First-principles data

Within r2SCAN-D4//ωB97X-D3(BJ), the product complex of the gas-phase abstraction WF6 + SiH3 → WF5 + SiH3F (doublet) (remark: not checked against measurements; strong spin-orbit coupling is left out) is found to have a ΔH(298 K) relative to separated reactants of -131.1 kJ mol⁻¹.

the reactant complex of the gas-phase protolysis Ir(acac)3 + HCl → Ir(acac)2Cl + Hacac (singlet; Hacac: acetylacetone (enol), acac: acetylacetonate) was studied in PBE0-D3(BJ)//ωB97X-D3(BJ) (remark: not checked against measurements), where its ΔH(298 K) relative to separated reactants equals -36.5 kJ mol⁻¹.

the product complex of the gas-phase ligand exchange SiHCl3 + Al(N(CH3)2)3 → SiCl3N(CH3)2 + AlH(N(CH3)2)2 (S = 0) was studied in ωB97M-V//ωB97X-D3(BJ) (remark: not checked against measurements), where its ΔH(298 K) relative to separated reactants equals -62.0 kJ mol⁻¹.

Within PBE0-D3(BJ)//ωB97X-D3(BJ), the gas-phase reactant complex for MoO<sub>2</sub>Br<sub>2</sub> + Si(OH)<sub>2</sub>(OSiH<sub>3</sub>)<sub>2</sub> → MoO(OSi(OH)(OSiH<sub>3</sub>)<sub>2</sub>)(OH)Br<sub>2</sub> (singlet; second reactant: a molecular model of a geminal silanol; surface modeled: silica) (remark: not checked against measurements) is found to have a ΔH(298 K) relative to separated reactants of -41.6 kJ mol⁻¹.

Within ωB97M-V//ωB97X-D3(BJ), a gas-phase ligand-exchange intermediate (reactants Ta(CH<sub>3</sub>O)<sub>5</sub> + BH<sub>3</sub>, products TaH(CH<sub>3</sub>O)<sub>4</sub> + BH<sub>2</sub>OCH<sub>3</sub>) (spin singlet, original and newly formed bonds coexisting) (remark: not checked against measurements) is found to have a ΔH(298 K) relative to separated reactants of -139.1 kJ mol⁻¹.

Within ωB97M-V//ωB97X-D3(BJ), an intermediate of the gas-phase ligand exchange Ir(EtCp)(chd) + AlH3 → IrH(chd) + AlH2(EtCp) (singlet, with both the old and the new bonds; chd: 1,3-cyclohexadiene) (remark: not checked against measurements) is found to have a ΔH(298 K) relative to separated reactants of -87.8 kJ mol⁻¹.

Within r2SCAN-D4//ωB97X-D3(BJ), the reactant complex of the gas-phase insertion Al(CH3)2Cl + SiH2 → Al(SiH2Cl)(CH3)2 (singlet) (remark: not checked against measurements) is found to have a ΔH(298 K) relative to separated reactants of -146.6 kJ mol⁻¹.

Within PBE0-D3(BJ)//ωB97X-D3(BJ), the precursor complex in the gas-phase ligand metathesis of WO<sub>2</sub>Cl<sub>2</sub> with AlI<sub>3</sub> giving WO<sub>2</sub>ClI and AlClI<sub>2</sub> (S = 0) (remark: not checked against measurements) is found to have a ΔH(298 K) relative to separated reactants of -104.9 kJ mol⁻¹.

Within ωB97M-V//ωB97X-D3(BJ), the prereaction complex for gas-phase formation of Al(HCOO)F<sub>2</sub> and HF from AlF<sub>3</sub> and HCOOH by protonolysis (S = 0) (remark: not checked against measurements) is found to have a ΔH(298 K) relative to separated reactants of -160.5 kJ mol⁻¹.

Within PBE0-D3(BJ)//ωB97X-D3(BJ), the reactant complex for gas-phase oxidative addition of H<sub>2</sub>O to RhCl(CO)<sub>2</sub> to give RhH(OH)Cl(CO)<sub>2</sub> (S = 0) (remark: not checked against measurements) is found to have a ΔH(298 K) relative to separated reactants of -103.4 kJ mol⁻¹.

Within PW6B95-D3(BJ)//ωB97X-D3(BJ), the product complex of the gas-phase silylation Mo(N(CH3)2)4 + SiH4 → Mo(N(CH3)2)3(SiH3) + HN(CH3)2 (S = 0) (remark: not checked against measurements) is found to have a ΔH(298 K) relative to separated reactants of 20.0 kJ mol⁻¹.

Within PW6B95-D3(BJ)//ωB97X-D3(BJ), the gas-phase adduct of Mo(CO)₅ with HCl preceding oxidative addition to form MoHCl(CO)₅ (multiplicity: singlet) (remark: not checked against measurements) is found to have a ΔH(298 K) relative to separated reactants of -51.9 kJ mol⁻¹.